Q: What does PBEsol give for a neutral oxygen vacancy (V(O)) in alpha-NaAlO2 [R-3m, No. 166] (28-atom supercell, +1.2% in-plane biaxial strain, (0001)-oriented in the ordered crystal's frame, pure-element reservoirs) (remark: doubtful: it includes the strain energy of another functional's geometry)?
A: The defect formation enthalpy ΔH_f is 6.87 eV.

Task: estimate the PET-OMat-S+D3(BJ) (machine-learned potential) result for a neutral indium vacancy (V(In)) in ordered In0.25Al0.75As [R3m, No. 160] (pure-element reservoirs, 32-atom supercell).
Answer: defect formation enthalpy ΔH_f 2.80 eV

Task: estimate the PBEsol result for a neutral tellurium-on-nickel antisite defect (Te(Ni)) in NiAs-type NiTe [P6_3/mmc, No. 194] (+0.5% biaxial (0001) strain, 32-atom supercell, Te-rich conditions).
Answer: defect formation enthalpy ΔH_f 2.67 eV

Q: What does PBEsol give for a neutral native hafnium interstitial (Hf(i)) in ordered Hf0.75Zr0.25O2 [Amm2, No. 38] (pure-element reservoirs, 24-atom supercell) (remark: doubtful: it includes the strain energy of another functional's geometry)?
A: The defect formation enthalpy ΔH_f is 3.47 eV.